Computed values

crystal	system	theory	remark	result
low-density amorphous InGaZnO4 (5.24 g/cm³)	In atom (bonded to 4 O and 1 H; to 5 O without the defect; 1.84 Å from the defect) at an O vacancy holding two H (charge 0; as two H on metals; the missing O was bonded to 1 In, 1 Ga and 1 Zn; nearest metals Ga at 1.7 Å, Zn at 2.0 Å, In at 2.6 Å, Zn at 3.0 Å and In at 3.6 Å)	r2SCAN	such values missed their lab check, which had only other elements; a learned potential made the glass; includes a lasting rearrangement of the glass	¹¹⁵In NQCC (C_Q) -174 MHz; asymmetry parameter η of the electric field gradient tensor 0.52
amorphous In-Zn oxide (In:Zn = 1:1)	In atom (bonded to 6 O; to 5 O without the defect; 2.75 Å from the defect) at interstitial H (charge -1; as a hydroxyl; nearest metals Zn at 2.5 Å, In at 2.6 Å, In at 2.8 Å, Zn at 2.8 Å and In at 3.5 Å)	LAK on r2SCAN geometries	such values missed their lab check, which had only other elements; a learned potential made the glass; it may ionize in a larger cell; metals trap two of the electrons, and in HSE06 such forms are almost never as stable as charge +1; includes a lasting rearrangement of the glass	¹¹⁵In NQCC (C_Q) 167 MHz
amorphous mixed oxide of indium, gallium and zinc in the atomic proportions 5:1:3	In atom (with a share of the trapped electrons; neighbours O at 2.15, 2.16, 2.35 and 2.35 Å; nearest metal Zn at 2.96 Å; 1.63 Å from the defect) at an O vacancy with one H 3.8 Å away (charge -1; as H on metal; the missing O was bonded to 1 Ga and 2 Zn; the metals nearest to the vacant site are In at 1.6 Å, In at 1.8 Å, Zn at 1.9 Å, Zn at 3.5 Å and In at 3.6 Å)	HSE06 on r2SCAN geometries	such values missed their lab check, which had only other elements; a learned potential made the glass; it may ionize in a larger cell; metals trap two of the electrons, and in HSE06 such forms are almost never as stable as charge +1	¹¹⁵In NQCC (C_Q) 166 MHz; asymmetry parameter η of the electric field gradient tensor 0.40
indium gallium oxide (amorphous, 1 In per 1 Ga)	In atom (bonded to 5 O; 3.73 Å from the defect) at an O vacancy (charge +2; the missing O was bonded to 1 In and 2 Ga; nearest metals In at 2.4 Å, Ga at 2.9 Å, In at 3.3 Å, Ga at 3.4 Å and Ga at 3.5 Å)	r2SCAN	such values missed their lab check, which had only other elements; a learned potential made the glass; includes a lasting rearrangement of the glass; the sign means little, as η is near 1	¹¹⁵In NQCC (C_Q) -107 MHz; asymmetry parameter η of the electric field gradient tensor 0.94
amorphous mixed oxide of indium, gallium and zinc in the atomic proportions 2:1:3	In atom (bonded to 6 O at 2.09 to 2.52 Å), melt-quench model no. 3, without defects	r2SCAN with semicore states	such values missed their lab check, which had only other elements; a learned potential made the glass	¹¹⁵In NQCC (C_Q) 230 MHz
amorphous mixed oxide of indium, gallium and zinc in the atomic proportions 3:2:1	In atom (bonded to 6 O at 2.10 to 2.37 Å), melt-quench model no. 3, without defects	r2SCAN with semicore states	such values missed their lab check, which had only other elements; a learned potential made the glass	¹¹⁵In NQCC (C_Q) 166 MHz
amorphous mixed oxide of indium, gallium and zinc in the atomic proportions 3:1:1	In atom (bonded to 4 O and 1 H; to 5 O without the defect; 2.09 Å from the defect) at an O vacancy holding one H (charge +1; as H on metal; the missing O was bonded to 3 In and 1 Zn; nearest metals In at 2.1 Å, In at 2.2 Å, Zn at 2.2 Å, In at 2.4 Å and Ga at 2.9 Å)	HSE06 on r2SCAN geometries	such values missed their lab check, which had only other elements; a learned potential made the glass	¹¹⁵In NQCC (C_Q) -140 MHz
amorphous In-Zn oxide (In:Zn = 5:1)	In atom (bonded to 6 O; 3.25 Å from the defect) at an O vacancy holding two H (charge 0; as two H on metals; the missing O was bonded to 3 In; nearest metals In at 2.0 Å, In at 2.1 Å, In at 2.2 Å, In at 3.3 Å and Zn at 3.3 Å)	LAK on r2SCAN geometries	such values missed their lab check, which had only other elements; a learned potential made the glass	¹¹⁵In NQCC (C_Q) -279 MHz
indium zinc oxide (amorphous, 1 In per 5 Zn)	In atom (bonded to 6 O; 3.86 Å from the defect) at two interstitial H from a split H2 (charge 0; as one H on metal and a hydroxyl; the metals nearest to either H are Zn at 1.7 Å, Zn at 1.7 Å, Zn at 2.3 Å, Zn at 2.4 Å and Zn at 2.6 Å)	HSE06 on r2SCAN geometries	such values missed their lab check, which had only other elements; a learned potential made the glass	¹¹⁵In NQCC (C_Q) 153 MHz
amorphous In-Zn oxide (In:Zn = 1:3)	In atom (bonded to 6 O; 3.89 Å from the defect) at an O vacancy holding one H (charge -1; as H on metal; the missing O was bonded to 1 In and 3 Zn; nearest metals Zn at 1.3 Å, In at 2.0 Å, Zn at 2.1 Å, Zn at 2.3 Å and Zn at 3.1 Å)	HSE06 on r2SCAN geometries	such values missed their lab check, which had only other elements; a learned potential made the glass; it may ionize in a larger cell; metals trap two of the electrons, and in HSE06 such forms are almost never as stable as charge +1	¹¹⁵In NQCC (C_Q) -221 MHz
indium gallium oxide (amorphous, 3 In per 1 Ga)	In atom (bonded to 6 O; 2.42 Å from the defect) at interstitial H (charge +1; as a hydroxyl; nearest metals In at 2.4 Å, In at 2.6 Å, Ga at 2.8 Å, In at 2.8 Å and In at 3.0 Å)	HSE06 on r2SCAN geometries	such values missed their lab check, which had only other elements; a learned potential made the glass; includes a lasting rearrangement of the glass	¹¹⁵In NQCC (C_Q) -175 MHz
amorphous In2O3	In atom (bonded to 5 O; 3.03 Å from the defect) at an O vacancy (charge +2; the missing O was bonded to 3 In; nearest metals In at 2.3 Å, In at 2.3 Å, In at 2.6 Å, In at 3.0 Å and In at 3.5 Å)	r2SCAN	such values missed their lab check, which had only other elements; a learned potential made the glass; includes a lasting rearrangement of the glass	¹¹⁵In NQCC (C_Q) 200 MHz; asymmetry parameter η of the electric field gradient tensor 0.09
indium gallium oxide (amorphous, 1 In per 2 Ga)	In atom (bonded to 6 O; 3.79 Å from the defect) at an O vacancy holding two H (charge +2; as one H on metal and a hydroxyl; the missing O was bonded to 3 Ga; nearest metals Ga at 2.0 Å, Ga at 2.1 Å, Ga at 2.3 Å, Ga at 2.8 Å and Ga at 3.1 Å)	HSE06 on r2SCAN geometries	such values missed their lab check, which had only other elements; a learned potential made the glass	¹¹⁵In NQCC (C_Q) -264 MHz
amorphous mixed oxide of indium, gallium and zinc in the atomic proportions 2:1:2	In atom (bonded to 5 O; to 6 O without the defect; 2.66 Å from the defect) at an O vacancy (charge 0; the missing O was bonded to 2 In, 1 Ga and 1 Zn; nearest metals Zn at 1.5 Å, Ga at 1.6 Å, In at 2.7 Å, In at 2.7 Å and Zn at 3.2 Å)	r2SCAN	such values missed their lab check, which had only other elements; a learned potential made the glass	¹¹⁵In NQCC (C_Q) -330 MHz; asymmetry parameter η of the electric field gradient tensor 0.41
amorphous mixed oxide of indium, gallium and zinc in the atomic proportions 1:3:2	In atom (bonded to 6 O; 3.80 Å from the defect) at an O vacancy (charge +2; the missing O was bonded to 1 In, 2 Ga and 1 Zn; nearest metals In at 2.1 Å, Zn at 2.3 Å, Ga at 2.4 Å, Ga at 2.4 Å and In at 2.8 Å)	r2SCAN	such values missed their lab check, which had only other elements; a learned potential made the glass	¹¹⁵In NQCC (C_Q) 48 MHz; asymmetry parameter η of the electric field gradient tensor 0.80
amorphous mixed oxide of indium, gallium and zinc in the atomic proportions 1:2:1	In atom (bonded to 5 O at 2.06 to 2.24 Å), melt-quench model no. 5, without defects	LAK on r2SCAN geometries	such values missed their lab check, which had only other elements; a learned potential made the glass	¹¹⁵In NQCC (C_Q) -245 MHz
indium gallium oxide (amorphous, 2 In per 1 Ga)	In atom (bonded to 6 O; 3.32 Å from the defect) at an O vacancy with one H 4.4 Å away (charge +1; as H on metal; the missing O was bonded to 1 In and 2 Ga; the metals nearest to the vacant site are Ga at 2.1 Å, Ga at 2.5 Å, In at 2.7 Å, In at 3.1 Å and Ga at 3.2 Å)	HSE06 on r2SCAN geometries	such values missed their lab check, which had only other elements; a learned potential made the glass	¹¹⁵In NQCC (C_Q) -240 MHz
amorphous mixed oxide of indium, gallium and zinc in the atomic proportions 2:1:1	In atom (bonded to 7 O; 2.98 Å from the defect) at an O vacancy holding one H (charge -1; as H on metal; the missing O was bonded to 3 In and 1 Zn; nearest metals In at 1.8 Å, In at 2.1 Å, Zn at 2.2 Å, In at 2.3 Å and Ga at 3.2 Å)	LAK on r2SCAN geometries	such values missed their lab check, which had only other elements; a learned potential made the glass; it may ionize in a larger cell; metals trap two of the electrons, and in HSE06 such forms are almost never as stable as charge +1; the sign means little, as η is near 1	¹¹⁵In NQCC (C_Q) -238 MHz
indium zinc oxide (amorphous, 2 In per 1 Zn)	In atom (bonded to 6 O at 2.07 to 2.30 Å), melt-quench model no. 6, without defects	LAK on r2SCAN geometries	such values missed their lab check, which had only other elements; a learned potential made the glass; the sign means little, as η is near 1	¹¹⁵In NQCC (C_Q) 144 MHz
indium gallium oxide (amorphous, 1 In per 5 Ga)	In atom (bonded to 6 O and 1 H; to 5 O without the defect; 2.30 Å from the defect) at interstitial H (charge -1; as H on metal; nearest metals Ga at 1.5 Å, In at 2.3 Å, Ga at 2.3 Å, Ga at 3.5 Å and Ga at 3.5 Å)	HSE06 on r2SCAN geometries	such values missed their lab check, which had only other elements; a learned potential made the glass; usually not the lowest form at this charge; includes a lasting rearrangement of the glass	¹¹⁵In NQCC (C_Q) 354 MHz
amorphous mixed oxide of indium, gallium and zinc in the atomic proportions 5:1:6	In atom (bonded to 4 O; to 5 O without the defect; 2.48 Å from the defect) at an O vacancy holding two H (charge 0; as one H on metal and a hydroxyl; the missing O was bonded to 2 In and 1 Ga; nearest metals Ga at 1.9 Å, In at 2.3 Å, In at 2.5 Å, Zn at 3.2 Å and Zn at 3.8 Å)	LAK on r2SCAN geometries	such values missed their lab check, which had only other elements; a learned potential made the glass; it may ionize in a larger cell	¹¹⁵In NQCC (C_Q) -358 MHz
amorphous mixed oxide of indium, gallium and zinc in the atomic proportions 10:1:1	In atom (bonded to 5 O at 2.06 to 2.28 Å), melt-quench model no. 6, without defects	LAK on r2SCAN geometries	such values missed their lab check, which had only other elements; a learned potential made the glass	¹¹⁵In NQCC (C_Q) 176 MHz
indium zinc oxide (amorphous, 1 In per 2 Zn)	In atom (bonded to 6 O; 2.70 Å from the defect) at interstitial H (charge -1; as a hydroxyl; nearest metals Zn at 2.4 Å, Zn at 2.4 Å, In at 2.6 Å, In at 2.7 Å and Zn at 2.7 Å)	r2SCAN	such values missed their lab check, which had only other elements; a learned potential made the glass; it may ionize in a larger cell; metals trap two of the electrons, and in HSE06 such forms are almost never as stable as charge +1; includes a lasting rearrangement of the glass	¹¹⁵In NQCC (C_Q) 206 MHz; asymmetry parameter η of the electric field gradient tensor 0.18
amorphous In-Ga-Zn oxide (In:Ga:Zn = 4:1:1)	In atom (bonded to 5 O at 2.02 to 2.23 Å), defect-free, quenched sample 6	LAK on r2SCAN geometries	such values missed their lab check, which had only other elements; a learned potential made the glass; the sign means little, as η is near 1	¹¹⁵In NQCC (C_Q) -163 MHz